First-principles data

We ran HSE06 on r²SCAN geometries on an In atom (bonded to 6 O; 3.94 Å from the defect) at an O vacancy with one H 4.2 Å away (charge -1; as H on metal; the missing O was bonded to 2 In and 2 Ga; the metals nearest to the vacant site are In at 1.6 Å, Zn at 1.8 Å, Ga at 1.9 Å, Ga at 3.1 Å and Ga at 3.6 Å) in amorphous phase of In-Ga-Zn-O with 2:3:1 cation stoichiometry (remark: such values missed their lab check, which had only other elements; a learned potential made the glass; it may ionize in a larger cell; metals trap two of the electrons, and in HSE06 such forms are almost never as stable as charge +1) and found that its quadrupole coupling C_Q of ¹¹⁵In is 226 MHz. When the reaction NiH(tmeda)Cl* → Ni(tmeda)Cl* + H* on Ni(111) (tmeda: tetramethylethylenediamine) is calculated with r²SCAN+rVV10//rev-vdW-DF2 (remark: this method puts whole depositions too far uphill), the reaction energy (each species adsorbed separately) is -0.01 eV. We ran ωB97M-V/C-PCM//B3LYP-D4 on the wet-chemical oxidation of silicon by an aqueous NH3/H2O2 mixture as modeled at the Si-Si bond of the SiHF2-SiH3 cluster (multi-step oxidation pathway, 3 extra explicit waters, 1 mol L⁻¹ pre-associated etchant) (remark: this method missed its lab check) and found that its Gibbs energy of the reactant complex relative to the separated reactants (25 °C) is 25.5 kJ/mol, its Gibbs energy of the first transition state relative to the separated reactants (Si-O forms and H transfer, 25 °C) is 32.9 kJ/mol, its Gibbs energy of the intermediate relative to the separated reactants (adduct, 25 °C) is -7.2 kJ/mol, its Gibbs energy of the second transition state relative to the separated reactants (Si-O forms, Si-Si breaks, O-O breaks and H transfer, 25 °C) is 23.7 kJ/mol and its Gibbs energy of the product complex relative to the separated reactants (25 °C) is -568.1 kJ/mol. When chromium in an interstitial position (Cr_{i}) in ordered Hf0.5Zr0.5O2 (P21) (ordered alloy, at the chemical-potential limit that minimizes the defect formation energy, μ_Cr = 0 eV referenced to the element) is calculated with r²SCAN with HSE06 band edges (remark: a lower state may be missing; not checked against measurements), the formation energy with Fermi level at valence band top (charge +3) is -6.95 eV, the formation energy with Fermi level at valence band top (charge +2) is -3.50 eV, the formation energy with Fermi level at valence band top (charge +1) is 0.36 eV, the formation energy with Fermi level at valence band top (charge 0) is 4.77 eV, the formation energy with Fermi level at valence band top (charge -1) is 9.21 eV and the formation energy with Fermi level at valence band top (charge -2) is 14.04 eV. When an O atom (bonded to 3 Zn; 2.51 Å from the defect) at an O vacancy with one H 2.2 Å away (charge -1; as H on metal; the missing O was bonded to 1 Ga and 3 Zn; the metals nearest to the vacant site are Ga at 1.5 Å, Zn at 1.7 Å, Zn at 1.8 Å, Zn at 2.0 Å and Ga at 3.3 Å) in amorphous Ga-Zn-O with Ga:Zn = 1:1 is calculated with HSE06 on r²SCAN geometries (remark: such values missed their lab check; a learned potential made the glass; metals trap two of the electrons), the quadrupole coupling C_Q of ¹⁷O is 4.24 MHz. We ran DD-PBE0 on HSE06 geometries on a nickel-for-silicon substitution (Ni_{Si}) in 3C-silicon carbide (F-43m) (3C polytype, charge +1, spin 1/2, about C3v symmetry, nucleus: C with 4 Si at 1.89 Å, 4.78 Å from the atom with the most spin, mean of 3 alike) and found that its isotropic ¹³C hyperfine coupling a is 5.44 MHz, its axial ¹³C hyperfine coupling b (A∥ = a + 2b) is 1.12 MHz and its net spin on the atom (in its Voronoi cell) is 0.009 electrons. When a Si vacancy holding 2 added H near the interface of SiO2 on Si0.75Ge0.25(001) with the in-plane lattice of Si (within Si0.75Ge0.25, 3.5 Å from interface no. 1) is calculated with r2SCAN (remark: one site in one model; a nearby site is lower; a lower state of another sort isn't counted; not checked against measurements), the binding energy (positive if bound) relative to 2 separate atoms of interstitial H 8.3 Å into the Si0.75Ge0.25 (Fermi level at the CBM of Si0.75Ge0.25) is 3.74 eV. We ran harmonic transition-state theory on rev-vdW-DF2 on the reaction Ru(cymene)(chd)* + O* → Ru(cyclo[CH2CHCHCHCHCH])(cymene)* + OH* on Ru(0001) precovered with 5.0 O per nm² (1.59 nm² cell, chd: 1,3-cyclohexadiene, cymene: p-cymene) (remark: this method missed its lab check on clean surfaces' barriers; may be too fast, as any rise to the separated fragments isn't counted) and found that its log10 of the forward rate constant in s⁻¹ (200 °C, per site at unit coverages) is 1.3, its log10 of the forward rate constant in s⁻¹ (300 °C, per site at unit coverages) is 3.4 and its log10 of the forward rate constant in s⁻¹ (400 °C, per site at unit coverages) is 4.9. When Ir on Ti's site at the I2 stacking fault on (0001) in titanium (P63/mmc) is calculated with r2SCAN (remark: this method probably overstates the magnetism), the distance from Ir to its nearest atom (on the site nearest the fault plane) is 2.773 Å, the distance from Ir to its nearest atom (far from the fault) is 2.758 Å and the relaxation volume (far from the fault) is -6.2 Å³. When an As vacancy near the interface of Al2O3 on Ga-terminated GaAs(001) (1.7 Å into the GaAs from interface 1, the upper cation-terminated (001) face of GaAs against Al2O3, at a site bonded to 4 Ga) is calculated with HSE06 (remark: one site in one model; a metastable level; the defect moves or rebonds away from this site; this method missed its lab check; includes rebonding), the vertical level above valence band of GaAs (charge -2 to -3) is 0.80 eV, the relaxation energy after the vertical transition (charge -2 to -3) is 0.20 eV, the vertical level above valence band of GaAs (charge -3 to -2) is 0.41 eV, the relaxation energy after the vertical transition (charge -3 to -2) is 0.19 eV and the mass-weighted displacement ΔQ between the charge states (-2/-3) is 9.1 amu^½ Å. We ran LDA on a parallel bilayer of GaSe-type AlSe on ZrS2 sliding from AbC AbbA to AbC BccB stacking (stacking order: bottom → top, anions: uppercase, in-plane lattices: strained to match) (remark: not checked against measurements) and found that its lattice constant is 3.651 Å, its change in the electrostatic potential step (vacuum above minus below) is -49.2 mV, its switchable 2D polarization (half the magnitude of the change in the vertical dipole per area) is 0.218 pC/m, its sliding barrier (out of AbC AbbA stacking) is 25.10 meV per unit cell, its sliding barrier per area (out of AbC AbbA stacking) is 2.174 meV/Å² and its sliding barrier (out of AbC BccB stacking) is 4.26 meV per unit cell. We ran r2SCAN on an O atom (bonded to 3 Ga; 3.24 Å from the defect) at interstitial H (charge -1; as a hydroxyl; nearest metals Ga at 2.3 Å, Ga at 2.5 Å, Ga at 2.5 Å, Zn at 3.0 Å and Zn at 3.5 Å) in amorphous Ga-Zn-O with Ga:Zn = 1:2 (remark: such values missed their lab check; a learned potential made the glass; metals trap two of the electrons, and in HSE06 such forms are almost never as stable as charge +1) and found that its quadrupole coupling C_Q of ¹⁷O is 6.07 MHz and its field-gradient asymmetry η is 0.47. We ran HSE06 on an Al vacancy near the interface of Si3N4 on the polar faces of Al0.25Ga0.75N (5.8 Å into the Al0.25Ga0.75N from interface 1, the metal face, (0001), of Al0.25Ga0.75N against Si3N4, at a site bonded to 4 N, Fermi level at the VBM of Al0.25Ga0.75N, against fcc Al) (remark: one site in one model; a broken-symmetry spin state; a hybrid's energy for a metal is a doubtful reference; not checked against measurements) and found that its formation energy (charge +1) is 8.88 eV. We ran PBE0-D3(BJ) on r²SCAN+rVV10 geometries on the reaction Si-O + H2S → Si-SH + H-O of one molecule with one Si-O bond in amorphous SiO2 (OH/Si = 1/6, modeled as Si36O75H6) (site selected as typical, Si–O distance 1.61 Å, first shell of 4 O for the attacked Si and 2 Si for the leaving O, Si–O–Si = 150°) (remark: barely checked against measurements; the glass is a bond-switching model; probably about 0.2 eV too low, to judge by coupled cluster on molecules) and found that its transition-state energy (relative to the free gas and the empty glass) is 2.13 eV and its activation barrier (from the molecule's lowest state beside the bond) is 2.61 eV. We ran r2SCAN on the recoil ejection of HfBr from the surface of hydroxylated monoclinic HfO2(001), with 7.6 bridging OH per nm², then modified (OH replaced by Br: 0.9 per nm²) (T = 0 K, supercell area 1.06 nm², outward normal recoil of the whole HfBr species, with its Hf atom 2.44 Å deeper than the topmost atom and 6 Hf–O bonds to the surface) (remark: not checked against measurements) and found that its frozen-atom removal energy (to take neutral HfBr far away with every atom frozen) is 21.83 eV. We ran r²SCAN+rVV10//rev-vdW-DF2 on the reaction MoF5* + Si* → MoF4* + SiF* on Mo/Si-terminated tetragonal MoSi2(110) (remark: this method puts whole depositions too far uphill) and found that its reaction energy (each species adsorbed separately) is -0.80 eV. When a free-standing 1.18 nm thick (111) film of Mo (Im-3m) (13 atomic layers, with 5.8 Cl atoms/nm² adsorbed in an ordered layer on the top face) is calculated with PBEsol on rescaled r²SCAN geometries (remark: not checked against measurements), the adsorption energy per Cl atom (against ½ Cl2, negative if bound, without zero-point energy) is -2.98 eV. We ran HISS on the aluminum–oxygen complex (Al_{Si}–O_{N}) in beta-silicon nitride (N site, CN = 3 (Si), d_avg = 1.73 Å, M = 0 μB (q = 0), 1 μB (q = -1)) (remark: one charge is never the lowest (negative U); one vibration describes it poorly; from an extrapolated curve; such values missed their lab check) and found that its Huang Rhys factor (charge -1, from the geometry of charge 0) is 58. When the gas-phase dissociation Ru(CO)2(tBu-dad)⁺ → Ru(CO)(tBu-dad) + CO⁺ (tBu-dad: 1,4-di-tert-butyl-1,4-diazabutadiene) is calculated with ωB97M-V//ωB97X-D3(BJ) (remark: not checked against measurements; a ground state's spin is unsure), the dissociation energy at 0 K is 10.46 eV. When N on O's site with added H near the interface of amorphous Al2O3 on amorphous InGaZnO4 (2.7 Å into the amorphous InGaZnO4 from interface 2) is calculated with r2SCAN (remark: one site in one model; a metastable level in HSE06; the glass itself may hold the carrier; the passivant doesn't stay bonded at the defect; includes a wider rearrangement of the stack; an unsure charge correction; its depth differs with its charge; the same calculation in HSE06 missed its lab check), the transition level above valence band of amorphous InGaZnO4 (+4/+3) is 0.44 eV. When the etch step (*O)3Si(NH2) + HF(g) + H2O(g) → (*O)3SiF + H2O(g) + NH3(g) (HF replacing NH2, with H2O as the proton's relay) on SiO2(101) surface in the α-cristobalite phase with a silanol number of 4.9 OH/nm² (single silanols) (1.63 nm² supercell) is calculated with transition-state theory on r²SCAN+rVV10 (remark: this method missed its lab check on barriers; a higher saddle may lie on the way; a proton is already shared or passed in the adsorbed state; other bonds change too; the products lie above the transition state), the log10 of the rate constant of crossing the barrier in s⁻¹ (from the adsorbed state, 25 °C) is -0.8, the log10 of the rate constant of crossing the barrier in s⁻¹ (from the adsorbed state, 250 °C) is 4.8 and the log10 of the rate constant of crossing the barrier in s⁻¹ (from the adsorbed state, 600 °C) is 7.7. We ran transition-state theory with Eckart tunneling on PW6B95-D3(BJ)//ωB97X-D3(BJ) on the gas-phase silylation Mo((CH3)3CN)2Cl2 + SiH4 → Mo((CH3)3CN)2(SiH3)Cl + HCl (remark: not checked against measurements) and found that its log10 of the rate constant in cm³ molecule⁻¹ s⁻¹ (100 °C, high-pressure limit) is -31.5, its log10 of the rate constant in cm³ molecule⁻¹ s⁻¹ (200 °C, high-pressure limit) is -27.7, its log10 of the rate constant in cm³ molecule⁻¹ s⁻¹ (300 °C, high-pressure limit) is -25.1 and its log10 of the rate constant in cm³ molecule⁻¹ s⁻¹ (400 °C, high-pressure limit) is -23.3. We ran ωB97M-V//r²SCAN+rVV10 on the reaction Zn(dmae)2* → Zn vacancy + Zn(dmae)2(g) (dmae = 2-dimethylaminoethoxide) at a top Zn atom (originally bonded to 5 F) on (110) facet of ZnF2 (surface unit cell of 1.65 nm²) (remark: not checked against measurements; a state may be metastable) and found that its desorption energy of the etch product is 5.39 eV. We ran DD-PBE0 on HSE06 geometries on the nitrogen–hydrogen complex (N_{O}–H_{i}) in theta-alumina (charge +1, spin 1/2, on the O site with 3 Al at a mean 1.79 Å, about C1 symmetry, nucleus: Al with 3 O at 1.75 to 1.79 Å and 1 N at 1.83 Å, 1.83 Å from the atom with the most spin) (remark: this charge is never the stable one; the isotropic part lacks core polarization) and found that its isotropic ²⁷Al hyperfine coupling a is -34.7 MHz and its axial ²⁷Al hyperfine coupling b (A∥ = a + 2b) is -0.78 MHz.